Compound  Symmetry  Theory  Remark  Formation energy referenced to the I4/m phases of Sr2HfSnO6 and Ca2HfSnO6 [meV per atom]
tetragonal SrCa3Hf2Sn2O12  P-4, No. 81  GGA-PBEsol  doubtful: the cell and its end members may not have kept one structure  2.718